DFT results

PET-MAD-S 1.6 (machine-learned potential) run on NbMoN2 (P3m1, #156) finished: G_Hill = 47.09 GPa, Hill-averaged Young's modulus = 132.1 GPa, second-order elastic constant C11 = 261.3 GPa, second-order elastic constant C12 = 186.9 GPa, second-order elastic constant C13 = 164.5 GPa, second-order elastic constant C33 = 552.0 GPa
PET-MAD-S 1.6 (machine-learned potential) run on Pb6S3SeTe2 (C2/m, #12) finished: G_Hill = 23.72 GPa, Hill-averaged Young's modulus = 61.05 GPa, Hill-averaged Poisson ratio = 0.287, polycrystalline longitudinal sound velocity = 3.200 km/s, aggregate shear-wave velocity VS = 1.750 km/s, Debye temperature from elastic constants = 187.2 K